Simulation summary

crystal	symmetry	method	result
orthorhombic BiSc<sub>3</sub>Sb<sub>2</sub>	Immm	r2SCAN+rVV10	states at the Fermi level per eV per atom of its element (Sc 3d) 0.21; states at the Fermi level per eV per atom of its element (Bi 6s) 0.001; states at the Fermi level per eV per atom of its element (Bi 6p) 0.092; states at the Fermi level per eV per atom of its element (Sb 5s) 0.001; states at the Fermi level per eV per atom of its element (Sb 5p) 0.076
tetragonal AlCoRh<sub>2</sub>	P4/mmm	r²SCAN	states at the Fermi level per eV per atom of its element (Rh 4d) 0.41; states at the Fermi level per eV per atom of its element (Co 3d) 1.16; states at the Fermi level per eV per atom of its element (Al 3p) 0.10
orthorhombic PtIrFeV	Pmmm	r²SCAN	states at the Fermi level per eV per atom of its element (V 3d) 0.97; states at the Fermi level per eV per atom of its element (Fe 3d) 0.37; states at the Fermi level per eV per atom of its element (Ir 5d) 0.29; states at the Fermi level per eV per atom of its element (Pt 5d) 0.17
CaV2B6	Immm	r²SCAN	states at the Fermi level per eV per atom of its element (Ca 3d) 0.23; states at the Fermi level per eV per atom of its element (V 3d) 0.93; states at the Fermi level per eV per atom of its element (B 2p) 0.10
rhombohedral Zn<sub>15</sub>Ir<sub>2</sub>Y<sub>2</sub>	R-3m	r²SCAN	states at the Fermi level per eV per atom of its element (Y 4d) 0.69; states at the Fermi level per eV per atom of its element (Ir 5d) 0.48; states at the Fermi level per eV per atom of its element (Zn 3d) 0.008
orthorhombic Cu<sub>2</sub>MgSr	Pmmn	r²SCAN	states at the Fermi level per eV per atom of its element (Sr 4d) 0.62; states at the Fermi level per eV per atom of its element (Cu 3d) 0.062
monoclinic SnAg<sub>3</sub>Sr	Cm	r²SCAN	states at the Fermi level per eV per atom of its element (Sr 4d) 0.45; states at the Fermi level per eV per atom of its element (Ag 4d) 0.041; states at the Fermi level per eV per atom of its element (Sn 5s) 0.076; states at the Fermi level per eV per atom of its element (Sn 5p) 0.53
orthorhombic Cu<sub>2</sub>CaSi	Cmcm	r²SCAN	states at the Fermi level per eV per atom of its element (Ca 3d) 0.58; states at the Fermi level per eV per atom of its element (Cu 3d) 0.094; states at the Fermi level per eV per atom of its element (Si 3p) 0.39
tetragonal Ga<sub>8</sub>RhLa<sub>2</sub>	P4/mmm	r²SCAN	states at the Fermi level per eV per atom of its element (La 5d) 0.41; states at the Fermi level per eV per atom of its element (La 4f) 0.11; states at the Fermi level per eV per atom of its element (Rh 4d) 0.30; states at the Fermi level per eV per atom of its element (Ga 4s) 0.056; states at the Fermi level per eV per atom of its element (Ga 4p) 0.24
monoclinic Al<sub>2</sub>InAg<sub>6</sub>	C2/c	r²SCAN	states at the Fermi level per eV per atom of its element (Ag 4d) 0.048; states at the Fermi level per eV per atom of its element (In 5s) 0.14; states at the Fermi level per eV per atom of its element (In 5p) 0.37; states at the Fermi level per eV per atom of its element (Al 3p) 0.38
CaCu5-type Ni<sub>5</sub>Y	-	r²SCAN	states at the Fermi level per eV per atom of its element (Y 4d) 0.24; states at the Fermi level per eV per atom of its element (Ni 3d) 0.69
monoclinic Y<sub>6</sub>Ge<sub>2</sub>PTe<sub>3</sub>	C2/m	r2SCAN+rVV10	states at the Fermi level per eV per atom of its element (Y 4d) 0.32; states at the Fermi level per eV per atom of its element (Ge 4s) 0.001; states at the Fermi level per eV per atom of its element (Ge 4p) 0.077; states at the Fermi level per eV per atom of its element (P 3p) 0.036; states at the Fermi level per eV per atom of its element (Te 5s) 0.001; states at the Fermi level per eV per atom of its element (Te 5p) 0.048